G0W0 from r2SCAN run on trigonal Ag1 Au1 Hg1 [P3m1, No. 156] finished: lifetime of electrons at 2 eV by G0W0 = 16.8 fs, inelastic mean free path of electrons at 2 eV by G0W0 = 21.6 nm, inelastic mean free path of electrons at 5 eV by G0W0 = 4.5 nm, lifetime of holes at 2 eV by G0W0 = 16.2 fs, inelastic mean free path of holes at 2 eV by G0W0 = 14.9 nm
r²SCAN run on orthorhombic Tc1 Ti1 W2 [Pmma, No. 51] finished: net magnetic moment = 0.00 μB/atom
HSE run on orthorhombic Ge1 Ru1 Te1 [Pmn2_1, No. 31] finished: calculated band gap = 0.76 eV
r²SCAN run on trigonal Bi2 S5 Sn1 Sr1 [P3m1, No. 156] finished: bulk modulus = 28 GPa